gas-phase reaction SiF3I → SiF3 + I by ωB97M-V//PBE0-D3(BJ) -> BDE_298 325.2 kJ mol⁻¹, Gibbs energy change on reaction at 298 K and 1 bar 285 kJ mol⁻¹, Gibbs energy change on reaction at 500 K and 1 bar 258 kJ mol⁻¹, Gibbs energy change on reaction at 700 K and 1 bar 231 kJ mol⁻¹
bulk solid HfF$_4$ [C2/c], etch reaction HfF4(s) + PEt3(g) → HfF4(PEt3)(g) by r2SCAN+rVV10 -> overall reaction energy per atom removed 1.66 eV
atomic F adsorbed on bare NiAl(110), coverage 1.08 per nm² by vdW-DF2 (remark: the same calculation in r2SCAN+rVV10 missed its lab check) -> E$_{ads}$ (negative for stable adsorption) -4.86 eV, E$_{ad}$ referenced to 0.5 F$_2$ -3.94 eV
α-cristobalite SiO$_2$(101) with 4.9 Q³ silanols/nm², surface O atom (bonded to Si, and to Hf of the adsorbate; 0.3 Å below the adsorbate-free surface's top heavy atom) beside the adsorbed product of the step O-Hf(C5H5)(NMe2)2* + H2O2 → O-Hf(C5H5)(NMe2)(OOH)* + HNMe2 (earlier: HfCp(NMe2)3 binds at O-H and loses NMe2 as HNMe2), adsorbate coverage of 0.61 per nm² by r2SCAN ΔSCF on r2SCAN+rVV10 geometries (remark: its lab check passed, but had no case like this; the product may have lower forms) -> oxygen 1s ionisation energy referred to the adsorbate-free surface's vacuum level after calibration against a single measured line 536.43 eV, oxygen 1s core-electron binding energy shift (ΔCEBE) from the same level in the substrate -1.54 eV, initial-state contribution to the O 1s core-level shift relative to the substrate peak -0.85 eV, core-hole screening contribution to the O 1s BE shift relative to the substrate signal -0.69 eV
H-terminated Si(110) (apart from the reaction site), band of the bend of H bonded to two Si (one mode per cell) at the reacting site after the step SiH2Cl* → SiH* + HCl(g) (at two bonded surface atoms (Si-SiH2Cl and Si-H)), cell area 1.3 nm² by DFT (PBEsol) (remark: the product may have lower forms) -> harmonic vibrational frequency 682 cm^-1
amorphous InGaZnO4 (cooled at 3 K/ps), O atom (bonded to 1 Ga and 2 Zn; 3.60 Å from the defect) at an O vacancy holding one H (charge +1; as H on metal; the missing O was bonded to 3 In and 1 Zn; nearest metals In at 2.1 Å, In at 2.1 Å, In at 2.5 Å, Zn at 2.7 Å and Ga at 3.1 Å) by LAK on r2SCAN geometries (remark: such values missed their lab check; a learned potential made the glass) -> C_Q(¹⁷O) 4.70 MHz
amorphous oxide of In and Ga in the atomic ratio 1:1, Ga atom (bonded to 4 O; 3.38 Å from the defect) at interstitial H (charge +1; as a hydroxyl; nearest metals In at 2.7 Å, In at 2.7 Å, Ga at 2.8 Å, In at 2.8 Å and In at 2.9 Å) by r2SCAN meta-GGA (remark: not checked against measurements; a learned potential made the glass; includes a lasting rearrangement of the glass; without the cell's charged background, about 0.2 eV higher per unit of positive charge; with the core hole its sign may differ) -> initial-state Ga 1s core-level binding energy shift relative to the Ga average in the defect-free film 0.55 eV, change in the atom's initial-state Ga 1s binding energy on introducing the defect 0.25 eV
dissociation of adsorbed CH$_2$CH into adsorbed C$_2$H$_2$ and H on Mo/N-terminated β-Mo$_2$N(001) by harmonic transition-state theory on optB88-vdW//rev-vdW-DF2 (remark: the same calculation in rev-vdW-DF2 missed its lab check on barriers) -> log10 of the forward rate constant in s⁻¹ at 200 °C 9.8, log10 of the forward rate constant in s⁻¹ at 300 °C 10.4, log10 of the forward rate constant in s⁻¹ at 400 °C 10.8, 300 °C reverse rate constant per site at unit coverages, log10(k/s⁻¹) 9.1
dissociative electron attachment to gas-phase PClBr$_2$ yielding PBr$_2$⁻ + Cl by r2SCAN-D4//ωB97X-D3(BJ) (remark: not checked against measurements) -> reaction threshold energy from thermochemistry at 0 K 1.55 eV
the transition state in the aqueous cleavage of the Si-F bond of SiH(SiH3)2-F (a cluster model of silicon after a halogen's etch) by water (helped by HF), 3 further explicit waters, etchant at 1 mol/L, direct path with no adduct; at this point: Si-O forms, Si-F breaks and 5 H transfers by B3LYP-D4/C-PCM -> silicon–fluorine separation along the bond to the leaving group 1.955 Å, imaginary frequency magnitude 72 cm^-1, r(Si–O, forming) 1.859 Å, entering group–reaction centre–leaving group angle 178 deg
δ-ZnCl2(100), reaction Zn(PMe3)* + PMe3(g) → Zn(PMe3)2* at a top Zn atom (originally bonded to 4 Cl), 1.82 nm² cell by RPBE//r2SCAN+rVV10 (remark: not checked against measurements; a state may be metastable) -> ΔE$_{rxn}$ for the ligand-uptake step 0.38 eV
first transition state for Ti-O bond cleavage by F⁻ in the TiO$_2$ cluster model TiF$_3$-OTi(OH)$_3$ in water, 3 further explicit waters, etchant at 1 mol/L, a path on which the metal first binds the new group; at this point: Ti-F forms and H transfer by ωB97M-V/SMD//B3LYP-D4 -> Wiberg bond order between the central Ti and the leaving O 1.01, intrinsic atomic orbital (IAO) charge on the Ti center 1.62 e, charge of the departing O atom in the intrinsic atomic orbital basis -0.75 e, Wiberg bond order (WBO) of the forming titanium–fluorine bond 0.06
interstitial O at the CoAl(110)/Si-terminated 3C-SiC(111) interface, one solute atom per 0.90 nm², with SiC strained 3.1% and -3.3% to fit a 8:11 surface-cell match at 12.4° rotation by r2SCAN meta-GGA (remark: not checked against measurements; an idealized interface, with no sites tried inside the SiC; may not be fully relaxed; the host has moments that may be an artifact; the interface was relaxed in a higher electronic state) -> minimum segregation energy over all sites, referenced to an interstitial site in bulk CoAl (negative = attractive) -4.03 eV
otherwise H-terminated Ge(001)-(2×1), reaction Ge2H6(g) → GeH3* + GeH3* (dissociative adsorption; GeH3 goes to the Ge atom and GeH3 to the Si atom) at the two atoms of one dimer (bare Ge and bare Si), 2.56 nm² surface cell by transition-state theory on RPBE//r2SCAN+rVV10 (remark: r2SCAN+rVV10 missed its lab check on barriers) -> common logarithm of the barrier-crossing frequency per free site, in s⁻¹, from the gas at 1 Torr and 300 °C -6.3, common logarithm of the barrier-crossing frequency per free site, in s⁻¹, from the gas at 1 Torr and 400 °C -5.2, common logarithm of the barrier-crossing frequency per free site, in s⁻¹, from the gas at 1 Torr and 500 °C -4.3
gas-phase reaction GeH3F → GeH2F + H by ωB97M(2)//PBE0-D3(BJ) -> BDE_298 355.5 kJ mol⁻¹
amorphous In2O3, In atom (bonded to 6 O; 3.84 Å from the defect) at interstitial H (charge -1; as H on metal; nearest metals In at 1.9 Å, In at 1.9 Å, In at 2.6 Å, In at 2.6 Å and In at 3.8 Å) by LAK on r2SCAN geometries (remark: such values missed their lab check, which had only other elements; a learned potential made the glass; usually not the lowest form at this charge) -> ¹¹⁵In nuclear quadrupole coupling constant (C_Q) 328 MHz
H-free amorphous silicon oxycarbide with 9 at.% C (Si$_{42}$C$_{10}$O$_{64}$ model), one CH4 molecule, single-cell bottleneck in a ring containing 12 silicon, 1 carbon and 11 oxygen atoms, center-to-nearest-atom distance 2.7 Å in the pristine glass, closest approach 2.16 Å between H and O by PBE0-D3(BJ) on r2SCAN+rVV10 geometries (remark: not checked against measurements; the glass is a bond-switching model) -> overall permeation barrier along the optimal minimum-energy path (MEP) through the glass, referenced to the isolated gas species -0.03 eV, percolation barrier for diffusion through the glass, measured from the deepest site 0.32 eV
joint attack of HF and H$_3$O⁺ on Si(OH)$_3$-OZr(OH)$_3$ (a cluster representing zirconium silicate) that breaks the Si–O bond in water, 3 extra explicit H2O, [preassociated etchant] = 1 M, associative mechanism by ωB97M-V/SMD//B3LYP-D4 (remark: this method missed its lab check; the metal has fewer neighbors than in many solids, so may react far more easily than its film; the metal may hold too few waters; forms with a further bridge, which can be much lower, were left out) -> Gibbs free energy barrier at 25 °C (largest rise from the reactants or any preceding minimum) 48.4 kJ mol⁻¹, per-bond log10 TST rate (rate in s⁻¹) for 1 M preassociated etchant at T = 25 °C 4.3
one S atom on free-standing monolayer h-BN with a single N vacancy, the relaxed defect's two sides differ, and one is called the upper by transition-state theory on r2SCAN+rVV10 (remark: not checked against measurements; only between two bound sites, not for getting free; leaving the opening costs more; rough, by a factor of ten or more; no tunnelling) -> log10 of the rate of crossing the barrier through the sheet in s⁻¹ (from where it lands from above, 25 °C) -18.9, log10 of the prefactor for crossing the barrier through the sheet in s⁻¹ (from where it lands from above, 25 °C) 12.4, log10 of the rate of crossing the barrier through the sheet in s⁻¹ (from where it lands from above, 400 °C) -1.3, log10 of the prefactor for crossing the barrier through the sheet in s⁻¹ (from where it lands from above, 400 °C) 12.5
a-HfO$_2$ (6.7 OH/nm²), reaction O-H* + HfI4 → O-HfI3* + HI at a full inhibitor layer of ethanol (bound by EtOH + OH* → C2H5O* + H2O; 5.9 per nm²), less one molecule per cell,, 1.19 nm² supercell by optB88-vdW//r2SCAN+rVV10 (remark: not checked against measurements; a lower path may exist; an unconfirmed saddle; one patch of a glass that a learned potential made) -> transition-state energy referenced to the reactants at infinite separation 0.54 eV, barrier height measured from the adsorbed state 1.53 eV, E$_{TS}$(inhibited) − E$_{TS}$(uninhibited), each at its best site 2.52 eV
F_O defect in a-In-Ga-Zn-O with a cation ratio of In:Ga:Zn = 1:1:2, fourfold-coordinated O site, originally 1.92 Å from Ga, 1.94 and 2.03 Å from two Zn, 2.20 Å from In by DD-PBE0 (remark: a learned potential made the glass; not checked against measurements; one site in one model) -> reaction energy E$_r$ for occupying the vacant O site from ½F$_2$ (charge state going from 0 to +1, electron chemical potential at the CBM, negative if downhill) -4.14 eV, reaction energy E$_r$ for occupying the vacant O site from ½F$_2$ (charge state going from +2 to +1, electron chemical potential at the CBM, negative if downhill) -4.93 eV
bare Mo(110) slab, reaction C4H10O3P* + H2O → BuPO3H2 + OH* at a full inhibitor layer of butylphosphonic acid (bound by BuPO3H2 → PC4H10O3* + ½ H2; 5.9 per nm²), cell footprint 1.54 nm², gas pressure set to 10 Pa by transition-state theory on optB88-vdW//r2SCAN+rVV10 (remark: r2SCAN+rVV10 missed its lab check on layers' densities and losses; a higher saddle may lie on the way; includes a rearrangement of the surface; other bonds change too) -> Arrhenius E$_a$ of the reaction from the adsorbed state at 250 °C 0.75 eV, common logarithm of the forward reaction rate coefficient (per second, from the adsorbed state) at 250 °C 2.3
third transition state in the aqueous cleavage of the Si-N bond of SiCl(OH)2-NHSiH3 (a cluster model of nitride with leftover Cl) by water, 3 further explicit waters, in pure water, associative path; at this point: H transfer by B3LYP-D4/C-PCM -> silicon–nitrogen separation along the bond to the leaving group 1.795 Å, imaginary frequency magnitude 857 cm^-1
C at the Σ5 (210)[001] symmetric tilt grain boundary of Rh (fcc), interstitial, 6.19 solute atoms/nm² by r2SCAN meta-GGA -> min. C-Rh interatomic distance, d$_{min}$ 1.96 Å, Bader charge of the C solute -0.59 e, extra boundary-normal displacement of the grains compared with the clean boundary (positive = expansion) 0.38 Å
Ir(CH$_2$CHCH$_2$)$_3$* on Al/Ir-terminated IrAl(110) precovered with 2.8 CH$_2$CHCH$_2$/nm², surface cell area 1.79 nm² by r2SCAN+rVV10//rev-vdW-DF2 (remark: the same calculation in rev-vdW-DF2 missed its lab check on clean surfaces; it binds differently on the clean surface) -> shift in adsorption energy vs. the clean surface (positive if weaker) 0.25 eV
vapor-phase conversion of Ti(CH$_3$)Cl$_3$ and BH$_3$ into TiHCl$_3$ and BH$_2$CH$_3$ by exchange of ligands by transition-state theory with Eckart tunneling on r2SCAN-D4//ωB97X-D3(BJ) (remark: not checked against measurements; part of the path wasn't followed, so the barrier may be higher; overstated, as the saddle lies below the reactants; the pair may be trapped as a complex) -> log₁₀ of the rate coefficient in cm³ molecule⁻¹ s⁻¹ at 100 °C in the high-pressure limit -13.2, log₁₀ of the rate coefficient in cm³ molecule⁻¹ s⁻¹ at 200 °C in the high-pressure limit -13.0, log₁₀ of the rate coefficient in cm³ molecule⁻¹ s⁻¹ at 300 °C in the high-pressure limit -12.9, log₁₀ of the rate coefficient in cm³ molecule⁻¹ s⁻¹ at 400 °C in the high-pressure limit -12.8
amorphous WO$_3$ with 4.1 OH/nm² (model of the native oxide on W), reaction butanal → butanal* (bound by its C and its O), cell footprint 1.46 nm², gas pressure set to 10 Pa by transition-state theory on ωB97M-V//r2SCAN+rVV10 (remark: r2SCAN+rVV10 missed its lab check on sticking probabilities; a higher saddle may lie on the way; an unconfirmed saddle; from a constrained structure, not a true saddle; one patch of a glass that a learned potential made; with estimated vibrations) -> common logarithm of the forward reaction rate coefficient (per second, from the adsorbed state) at 250 °C 0.6
Re2 Sc1 [P6$_3$/mmc, #194], geometry optimized at the r²SCAN level by r2SCAN + spin-orbit coupling + Boltzmann transport with a constant mean free path (remark: not checked against measurements) -> orbital contribution to the transverse MR ratio (3-axis avg., B·λ = 100 T·nm) 1.3 %, orbital contribution to the transverse MR ratio (3-axis avg., B·λ = 1000 T·nm) 37 %, three-axis-averaged longitudinal orbital magnetoresistance at Bλ = 100 T·nm 0.34 %, three-axis-averaged longitudinal orbital magnetoresistance at Bλ = 1000 T·nm 8.0 %
junction between the nitrogen-terminated (111) face of rock-salt TaN and the (111) face of face-centered cubic rhodium, stack given from the bottom upwards, 3:4 matched surface cells, coherency strain up to 0.1%, azimuthal misorientation 30° between successive crystals' close-packed rows by r2SCAN + Landauer transport (remark: this method missed its lab check on sharp joins of pure metals; an idealized interface; it has moments that may be an artifact; a lower structure may exist) -> areal resistance 2.12 fΩ m², mean electron reflectivity (incidence from the lower TaN) 77.5 %, average reflection probability R for electrons incident from the upper Rh side 82.8 %, Landauer conductance per unit area 0.3781 ×10¹⁵ S/m²
fourth transition state in the aqueous cleavage of the Si-N bond of Si(NHSiH3)(NH2)2-NH2 (a cluster model of silicon nitride) by acid hydrolysis with H3O⁺, 3 further explicit waters, etchant at 1 mol/L, associative path; at this point: Si-N breaks by B3LYP-D4/C-PCM -> silicon–nitrogen separation along the bond to the leaving group 2.845 Å, imaginary frequency magnitude 110 cm^-1
gaseous TiF3, name: titanium trifluoride by ωB97M-V//ωB97X-D3(BJ) (remark: not checked against measurements) -> AIE 9.47 eV, vertical EA 0.94 eV, adiabatic electron affinity 1.07 eV, vertical detachment energy of the anion 1.26 eV
Pd2 Si1 [P$\bar{6}$2m, #189], Pd vacancy defect, Pd(3f) site by LAK + defect scattering theory (remark: not checked against measurements; the crystal distorts easily, so it may depend on the cell; may depend on the cell's size) -> direction-averaged residual resistivity per atomic percent in the dilute limit 12.0 μΩ cm per at.%